Task: estimate the r2SCAN+D3(BJ) result for a (1 1 0)-oriented AuNaC2 surface (P4/mmm) (film thickness 13.1 Å).
Answer: CBM depth below vacuum 4.08 eV

Q: What does PBEsol+D3 give for a (11-20)-oriented Al2Ga2NP3 surface (P3m1) (film thickness 9.2 Å)?
A: The CBM depth below vacuum is 3.84 eV.

Task: estimate the hybrid DFT (HSE06) result for a (0 1 0)-oriented ZnCdS2 surface (Cm) (film thickness 9.8 Å).
Answer: CBM depth below vacuum 3.69 eV

Task: estimate the HSE06+D3(BJ) result for a sheet of ScOBr (Pmmn) (1 layer).
Answer: CBM depth below vacuum 3.27 eV

Q: What does SOGGA give for a (11-20)-oriented ZnHgCd3S5 surface (R3m) (film thickness 8.1 Å)?
A: The CBM depth below vacuum is 4.33 eV.

Q: What does HISS give for a sheet of CrPS3Te (C2/m) (2 layers)?
A: The CBM depth below vacuum is 4.78 eV.

Task: estimate the DFT (r2SCAN) result for the (010) surface of Cs3NaTe4 (Immm) (12.9 Å film).
Answer: CBM depth below vacuum 2.81 eV

Q: What does DFT-PBEsol give for a (0 1 0)-oriented ZnHgCdSe3 surface (Cm) (film thickness 8.4 Å)?
A: The CBM depth below vacuum is 4.42 eV.